DFT results

Within GFN1-xTB (tight binding), ordered GaP0.25As0.75 in R3m (under biaxial strain of -0.5% in the (0001) plane) is found to have an elastic strain energy of 0.477 meV per atom and an average in-plane stress (tensile positive) of -0.654 GPa.